Computed values

1. RuPuAgO6 [C2/c]: r²SCAN+U energy above hull 90 meV/atom, density 7.60 g/cm³